## GeSiO4 (P21/c, No. 14), (001) face, 4.7 Å thick film
MACE-MPA-0+D3(BJ) (machine-learned potential) results
surface energy γ: 1.31 J/m²

## Ge2Sb2Se5 (Cm, No. 8), (010) face, 5.6 Å thick film
DFT (PBE) results
remark: doubtful: it includes the strain energy of another functional's geometry
surface energy γ: 0.13 J/m²

## hafnium orthosilicate (F-43m, No. 216), (110) face, 11.7 Å thick film
MACE-MPA-0 (machine-learned potential) results
surface energy γ: 1.43 J/m²

## fcc indium, (311) face, 10.1 Å thick film
PET-OMAD-S (machine-learned potential) results
surface energy γ: 0.45 J/m²
observed: In (I4/mmm): mean surface energy = 0.63 J/m² (generally measured just below the melting point)

## YPbPS (P4/mmm, No. 123), (110) face, 5.8 Å thick film
DFT (PBE) results
surface energy γ: 0.40 J/m²

## TaNbC2 (R-3m, No. 166), (11-20) face, 4.7 Å thick film
WC results
remark: doubtful: it includes the strain energy of another functional's geometry
surface energy γ: 3.68 J/m²

## HfZrAu4 (C2/m), (100) surface, 8.7 Å film
PET-OMAD-S (machine-learned potential) results
surface energy γ: 1.63 J/m²

## rock salt cesium bromide, (001) face, 3.6 Å thick film
DFT (PBEsol) results
surface energy γ: 0.10 J/m²

## Th2S3-type titanium sesquioxide (Pnma, No. 62), (100) face, 15.6 Å thick film
SevenNet-l3i5 (machine-learned potential) results
surface energy γ: 1.32 J/m²

## cubic stannic oxide (Pa-3, No. 205), (001) face, 10.2 Å thick film
SevenNet-0 (machine-learned potential) results
surface energy γ: 1.30 J/m²

## Li2Ga2Se3S (Cm, No. 8), (010) face, 5.9 Å thick film
DFT (PBEsol) results
surface energy γ: 0.30 J/m²

## In3GaP4 (R3m, No. 160), (11-20) face, 8.2 Å thick film
PET-OMat-S (machine-learned potential) results
surface energy γ: 0.57 J/m²

## W3Mo2 (Fmmm, No. 69), (010) face, 4.5 Å thick film
r2SCAN meta-GGA results
surface energy γ: 3.17 J/m²

## PtNiSi2 (Pmc21, No. 26), (010) face, 11.6 Å thick film
DFT (PBEsol) results
surface energy γ: 2.32 J/m²

## C49-titanium disilicide, (001) face, 8.8 Å thick film
DFT (PBE) results
remark: doubtful: it includes the strain energy of another functional's geometry
surface energy γ: 1.56 J/m²

## KMgSb (P4/nmm), (100) surface, 14.5 Å film
DFT (PBE) results
surface energy γ: 0.41 J/m²

## H2Cd2O2BrCl (P3m1, No. 156), (11-20) face, 5.5 Å thick film
SevenNet-0+D3(BJ) (machine-learned potential) results
surface energy γ: 0.49 J/m²

## beta-SrSi2 (I41/amd), (100) surface, 6.6 Å film
r2SCAN meta-GGA results
remark: doubtful: it includes the strain energy of another functional's geometry
surface energy γ: 0.90 J/m²

## delta-titanium mononitride, (110) face, 5.9 Å thick film
DFT (PBEsol) results
surface energy γ: 3.05 J/m²

## mercuric telluride (I-4m2, No. 119), (100) face, 11.8 Å thick film
DFT-LDA results
remark: doubtful: it includes the strain energy of another functional's geometry
surface energy γ: 0.28 J/m²

## EuF2 (Fm-3m), (111) surface, 13.3 Å film
DFT (PBEsol) results
surface energy γ: 0.36 J/m²

## LaCoSi (P4/nmm, No. 129), (100) face, 8.1 Å thick film
vdW-DF-C09 results
remark: doubtful: it includes the strain energy of another functional's geometry
surface energy γ: 1.55 J/m²

## Li4CdP2 (R-3m, No. 166), (11-20) face, 8.7 Å thick film
PBE+D3(BJ) results
remark: doubtful: it includes the strain energy of another functional's geometry
surface energy γ: 0.71 J/m²

## Cd3SeTe2 (Imm2, No. 44), (010) face, 6.7 Å thick film
SevenNet-l3i5 (machine-learned potential) results
surface energy γ: 0.21 J/m²

## hcp rhodium metal, (10-11) face, 12.3 Å thick film
MEAM (force field) results
surface energy γ: 2.75 J/m²

## In2AlP2As (P3m1, No. 156), (11-20) face, 8.3 Å thick film
rev-vdW-DF2 results
remark: doubtful: it includes the strain energy of another functional's geometry
surface energy γ: 0.76 J/m²

## TiAg (P4/nmm), (100) surface, 4.3 Å film
DFT (PBE) results
remark: doubtful: it includes the strain energy of another functional's geometry
surface energy γ: 1.60 J/m²

## CdHgZnTe3 (Imm2, No. 44), (010) face, 9.0 Å thick film
PET-OMat-S (machine-learned potential) results
surface energy γ: 0.16 J/m²

## magnesium tantalate (P42/mnm, No. 136), (001) face, 4.6 Å thick film
DFT-LDA results
remark: doubtful: it includes the strain energy of another functional's geometry
surface energy γ: 3.24 J/m²

## rutile-type silicon dioxide, (100) face, 10.6 Å thick film
PET-OMat-S (machine-learned potential) results
surface energy γ: 1.00 J/m²
observed: SiO2 (amorphous): mean surface energy = 0.259 J/m² (296 K, surface in air, HF solution calorimetry)

## Li4CaN2 (I41/amd), (110) surface, 5.3 Å film
MACE-MPA-0+D3(BJ) (machine-learned potential) results
surface energy γ: 1.62 J/m²

## B33 HfNi (Cmcm), (001) surface, 8.1 Å film
SevenNet-0 (machine-learned potential) results
surface energy γ: 1.83 J/m²